First-principles data

FeV11 in Immm
functional: DFT-PBEsol
Debye temperature (elastic): 375.2 K

ordered Rb1.5K0.5CuSb in Pm
functional: AM05
electron effective mass: 0.27 mₑ

AsBrSe in P3m1
functional: rev-vdW-DF2
bulk modulus K: 29 GPa

Co2PbSn3 in Fmm2
functional: r²SCAN+rVV10
cell volume per atom: 18.4 Å3/atom

Li2O4PbSn in P-6m2
functional: DFT (LDA)
density of states within about 0.2 eV of the Fermi energy: 0.145 states/eV per atom

wolframite-type MgO4W
functional: mBJ
hole effective mass (harmonic mean over directions): 3.056 mₑ

AgAlRu3W3 in Pmm2
functional: DFT-r2SCAN
density of states within about 0.2 eV of the Fermi energy: 0.891 states/eV per atom

AlSc2 in P6_3/mmc, biaxial ε∥ = +0.5%, (10-10) plane
functional: optB88-vdW
density of states within about 0.2 eV of the Fermi energy: 1.373 states/eV per atom